First-principles data

PBE0 gives InScN2 (P-4m2) a calculated smallest direct gap of 3.654 eV.
RPBE predicts that CsCl-type MgPd (Pm-3m) (+2% biaxial strain in the (001) plane) has a resistivity times mean free path, ρλ (along c) of 15.57 10⁻¹⁶ Ω m² and a mean in-plane stress, positive in tension of 0.248 GPa.